{"formula": "amorphous InGaZnO4 (cooled at 270 K/ps)", "case": "O atom (bonded to 1 Ga and 3 Zn; 2.76 Å from the defect) at interstitial H (charge -1; as H on metal; nearest metals Zn at 1.6 Å, In at 1.9 Å, Zn at 2.9 Å, In at 3.1 Å and Ga at 3.2 Å)", "xc": "LAK on r²SCAN geometries", "remark": "such values missed their lab check; a learned potential made the glass; usually not the lowest form at this charge", "C_Q (e²qQ/h) of ¹⁷O [MHz]": 3.13}
{"formula": "gas-phase dipolar dissociation e⁻ + Al(NCO) → Al⁺ + NCO⁻ + e⁻", "xc": "PBE0-D3(BJ)//ωB97X-D3(BJ)", "remark": "not checked against measurements", "thermochemical reaction threshold ΔE(0 K) [eV]": 7.86}
{"formula": "surface decomposition of CH₃CH₂CH₂* to CH₃CH₂CH* + H* on the Si termination of Mo₃Si(110)", "xc": "rev-vdW-DF2", "d(C–H) at the transition state for the bond being cleaved [Å]": 1.78, "imaginary frequency of the transition state (magnitude, rigid slab) [cm⁻¹]": 827, "Bader charge on the adsorbate in the transition state (net) [e]": -0.96, "E_ZPE(TS) − E_ZPE(IS) [eV]": -0.14}
{"formula": "AlN", "sg": "P6₃mc, #186", "case": "ordered substitutional alloy with C occupying 1/8 of the Al sites, wurtzite, charge-neutral Al₇CN₈ supercell, space group P3m1, (101̄0)[1̄21̄0] shear, other stress components relaxed", "xc": "DFT-r2SCAN", "remark": "run without spin, though a magnetic state lies lower at the highest stress", "d(Al–N) of the most stretched bond at shear strain γ = 17.5% [Å]": 2.146, "d(Al–N) of the most stretched bond at shear strain γ = 19.2% [Å]": 2.219, "d(Al–N) of the most stretched bond at shear strain γ = 21% [Å]": 2.324, "d(Al–N) of the most stretched bond at shear strain γ = 22.8% [Å]": 2.431, "d(Al–N) of the most stretched bond at shear strain γ = 24.5% [Å]": 2.546}
{"formula": "antipolar orthorhombic (Pbca) HfO2 with Ti on 6.25% of the cation sites", "case": "clamped to the polar phase's (001) plane at -2% biaxial strain, in its own lowest orientation, one quasi-random Hf30Ti2O64 cell", "xc": "DFT (LDA)", "remark": "not checked against measurements", "energy above the polar Pca2_1 film [meV per formula unit]": -46.3}
{"formula": "conversion of aqueous [BiF(H₂O)₇]²⁺ to [BiF(OH)(H₂O)₃]⁺ and H⁺ accompanied by loss of 3 H₂O molecules", "xc": "LC-ωPBE-D3(BJ)/SMD//B3LYP-D4 with no outer waters and a literature proton hydration energy", "remark": "the same calculation in ωB97M-V/SMD missed its lab check; the method's mean absolute error on like measurements is 4.1 log units", "pKa (25 °C)": -2.2}
{"formula": "zinc-blende GaSb", "sg": "F-43m", "case": "interstitial H, in the lowest form on its migration path", "xc": "DFT-r2SCAN", "remark": "a rival form or path lies close; not checked against measurements", "relaxation volume (charge state +1, electron reservoir at the VBM) [Å³]": 15.9, "relaxation volume in charge state +1 with the Fermi level at the conduction band minimum [Å³]": 38.5}
{"formula": "reaction SiCl₃CH₂CHCH₂* → CH₂CHCH₂* + SiCl₃* on Ni-terminated δ-Ni₂Si(100) (axes b < a < c)", "xc": "harmonic transition-state theory on RPBE//rev-vdW-DF2", "log10 of the forward rate constant in s⁻¹ at 200 °C": -3.2, "log10 of the forward rate constant in s⁻¹ at 300 °C": -0.3, "log10 of the forward rate constant in s⁻¹ at 400 °C": 1.8, "log10 of the reverse rate constant in s⁻¹ at 300 °C, per site at unit coverages": -6.5, "log10 of the reaction probability per incident gas molecule at 300 °C": -16.2}
{"formula": "monoclinic HfO₂", "case": "O-site vacancy (VO), charge -2, spin 1, on the O site with 4 Hf at a mean 2.20 Å, about C1 symmetry, nucleus: O with 3 Hf at 2.02 to 2.12 Å, 3.81 Å from the atom with the most spin", "xc": "r²SCAN on HSE06 geometries", "remark": "the ground state is unsure; in a test radical the isotropic part was over 25% off the all-electron value", "¹⁷O isotropic hyperfine coupling constant [MHz]": -4.74, "¹⁷O dipolar hyperfine coupling T (A∥ = a_iso + 2T) [MHz]": -1.31}
{"formula": "Ru(0001) surface with a 1/4 ML p(2×2) oxygen adlayer in hcp hollow sites", "case": "intact adsorbed HNMe2, adsorbed at an areal density of 0.99/nm²", "xc": "r²SCAN on r²SCAN+rVV10 geometries", "post-adsorption work function φ [eV]": 4.21}
{"formula": "gas-phase ion-pair production with cation rearrangement (e⁻ + TiH₂Cl → TiH₂⁺ + Cl⁻ + e⁻)", "xc": "CCSD(T)//ωB97X-D3(BJ)", "remark": "not checked against measurements", "thermochemical reaction threshold ΔE(0 K) [eV]": 8.43}
{"formula": "bare Cu(111)", "case": "reaction HfI4 → HfI3* + I* at a full inhibitor layer of butanethiol (bound by BuSH → C4H9S* + ½ H2; 6.1 per nm²), 1.48 nm² cell", "xc": "rev-vdW-DF2//r²SCAN+rVV10", "remark": "not checked against measurements; a product has no bond to the surface, and might desorb; includes a rearrangement of the surface; the inhibitors move aside, over an unknown barrier", "ΔE_r for forming the adsorbed products from the non-interacting reactants [eV]": -0.28}
{"formula": "one Ne atom on free-standing monolayer 1H-MoS2 with O in place of one S of the upper face", "case": "at the top of the permeation barrier", "xc": "HSE06-D3(BJ) on r²SCAN+rVV10 geometries", "remark": "bonds of the sheet break open; new bonds form within the sheet", "total magnetic moment [Bohr magnetons]": 2, "calculated electronic bandgap at the Gamma point (periodic sheet, 81 atoms) [eV]": 0.96}
{"formula": "a-Ga-Zn-O (cation ratio Ga:Zn = 1:2)", "case": "Zn atom (bonded to 4 O; 3.44 Å from the defect) at interstitial H (charge +1; as a hydroxyl; nearest metals Zn at 2.5 Å, Zn at 2.7 Å, Zn at 2.8 Å, Ga at 2.8 Å and Ga at 3.1 Å)", "xc": "HSE06 on r²SCAN geometries", "remark": "such values missed their lab check; a learned potential made the glass; includes a lasting rearrangement of the glass", "⁶⁷Zn C_Q [MHz]": 33.6}
{"formula": "the gas-phase reaction W(OiPr)5 → WH(OiPr)4 + Me2CO", "xc": "PBE0-D3(BJ)", "remark": "not checked against measurements; the saddle lies below the separated products", "one-step activation enthalpy at 298 K [kJ/mol]": 163.4, "ΔS^‡ for one step at 298 K, 1 bar [J/(mol K)]": -10}
{"formula": "amorphous multicomponent oxide with In, Ga and Zn cations in a mole ratio of 1:3:2", "case": "Ga atom (bonded to 4 O; 3.65 Å from the defect) at interstitial H (charge -1; as a hydroxyl; nearest metals Ga at 2.4 Å, In at 2.7 Å, In at 2.8 Å, Ga at 3.1 Å and Zn at 3.4 Å)", "xc": "LAK on r²SCAN geometries", "remark": "such values missed their lab check; a learned potential made the glass; metals trap two of the electrons, and in HSE06 such forms are almost never as stable as charge +1", "quadrupole interaction constant C_Q of the ⁷¹Ga nucleus [MHz]": 14.5}